First-principles data

Formula  Case  Theory  Remark  Calculated majority-spin in-gap impurity band centroid above the valence band edge [eV]  Calculated energy of the in-gap impurity band bottom in the majority-spin channel with respect to the valence band edge [eV]  Calculated majority-spin in-gap impurity band maximum above the valence band edge [eV]  Occupancy of the majority-spin in-gap impurity band [%]  Projection of the spin-up (majority) in-gap impurity band onto the C atom [%]  Contribution of the atoms neighboring C to the majority-spin in-gap impurity band [%]
P-4m2 phase of GaAlAs₂ in which carbon substitutes for 12.5% of the aluminum atoms (1.4×10²¹ dopants per cm³)  ordered alloy, periodic dopants in charge state q = 0, undoped lattice parameters from r2SCAN, w/o SOC  DFT (r2SCAN)  not checked against measurements  1.15  0.62  1.31  66  21  37